CdSeTeZn (R3m), point defect Zn$_{Te}^{×}$, simulation box of 28 atoms | LDA | net spin moment of the cell: 0.000 μB | largest spin moment on one atom: 0.000 μB
BN (boron nitride) (Cmc2$_{1}$), point defect B$_{i}^{×}$, 32-atom supercell at +1.6% (11$\bar{2}$0) epitaxial strain | LAK | net spin moment of the cell: 1 μB | largest spin moment on one atom: 0.419 μB
cubic barium zirconate (Pm$\bar{3}$m), point defect Vac$_{Zr}^{×}$, simulation box of 40 atoms | PBEsol (remark: doubtful: the moment doesn't fit the electron count, so bands are partly filled on this k-mesh) | net spin moment of the cell: 3.334 μB | largest spin moment on one atom: 0.391 μB
Ni$_{2}$PS$_{6}$Sb (P31m), point defect Sb$_{Ni}^{×}$, simulation box of 30 atoms | rev-vdW-DF2 (remark: doubtful) | net spin moment of the cell: 2.921 μB
BiCl$_{6}$Li (R$\bar{3}$), point defect Zn$_{Li}$, site fraction 1/4 | MS2 | net spin moment of the cell: 0.986 μB | largest spin moment on one atom: 0.044 μB
alpha-germanium telluride, point defect Ge$_{Te}^{×}$, simulation box of 32 atoms | PBE (remark: doubtful) | net spin moment of the cell: 0.245 μB | largest spin moment on one atom: 0.019 μB
NbTi3O8 (Cmmm), V substituting for Ti (site 2 of 2), 1 in 6 | HSE06 | net spin moment of the cell: 3 μB | largest spin moment on one atom: 2.302 μB
anatase-type zirconia, point defect N$_{O}$, site fraction 1/20 | vdW-DF | net spin moment of the cell: 1 μB | largest spin moment on one atom: 0.790 μB
AlInO$_{3}$ (R32), point defect N$_{O}$ (4-fold site), 16.7% N doping | PBE+D3 | net spin moment of the cell: 1 μB | largest spin moment on one atom: 0.823 μB
Al$_{5}$AsP$_{4}$ (Cm), point defect Vac$_{Al}^{×}$ (next to 1 As and 3 P), simulation box of 30 atoms | PBEsol (remark: doubtful: it relaxed to a cell whose proportions differ from the given one's by over 8%) | net spin moment of the cell: 1.109 μB | largest spin moment on one atom: 0.161 μB
MoS$_{3}$SeW (P3m1), point defect Bi$_{Se}$ (next to 3 W), 25% Bi doping | PBE+D3(BJ) (remark: doubtful) | net spin moment of the cell: 0.188 μB | largest spin moment on one atom: 0.084 μB
Mo$_{2}$SeTe$_{3}$ (P3m1), point defect Vac$_{Te}^{×}$ (site 2 of 6), simulation box of 36 atoms | rVV10 | net spin moment of the cell: 2 μB | largest spin moment on one atom: 0.534 μB
Mo$_{4}$S$_{3}$Se$_{5}$ (Cm), point defect Sb$_{Mo}$ (site 2 of 4), site fraction 1/8 | r2SCAN+rVV10 | net spin moment of the cell: 1 μB | largest spin moment on one atom: 0.275 μB
Sb$_{2}$S$_{3}$ (antimony trisulfide), point defect I$_{S}$ (6-fold site) in a sheet, doped with 16.7% iodine, biaxially strained in-plane by -0.5% | rSCAN (remark: doubtful: the moment doesn't fit the electron count, so bands are partly filled on this k-mesh) | net spin moment of the cell: 0.500 μB | largest spin moment on one atom: 0.136 μB
Al$_{2}$GaInO$_{6}$ (R3), point defect Sn$_{Ga}$, site fraction 1/4 | PBE (remark: doubtful) | net spin moment of the cell: 0.477 μB | largest spin moment on one atom: 0.139 μB
MgZn3O4 (Pm), Ni substituting for Zn (site 2 of 6), 1 in 12 | PBE | net spin moment of the cell: 2.062 μB | largest spin moment on one atom: 1.623 μB